compound	symmetry	theory	formation energy [eV/atom]
V6TaMo	P4/mmm	PET-OMAD-S (machine-learned potential)	-0.02